DFT results

Formula; Case; Functional; Remark; Hf 4f7/2 core-level binding energy (CLBE, from the surface's pre-adsorption vacuum level, aligned to one measured peak) [eV]
bare amorphous Al2O3; "Hf atom (in Cl3Hf; bonded to 3 Cl, and to 2 O of the surface) of reacted HfCl4 (split into Cl3Hf (on Al and O) and Cl (on Al)), coverage 0.90 per nm²"; HSE06 ΔSCF on r2SCAN+rVV10 geometries; "its lab check passed, but had no case like this; one small patch, and a learned potential made the glass; its calibration, in a metal, may not carry over; other products may be lower; less sure for a transition metal in a compound"; 23.53